Calculated properties

DFT (LDA) gives Sn3S5Te [P31m] a calculated smallest direct gap of 0.803 eV.
DFT-r2SCAN gives molybdenum mercury indium fluoride (MoHgInF6) [P312] (keeping the MoZnInF6 lattice) a net magnetic moment μ of 0.33 μB/atom.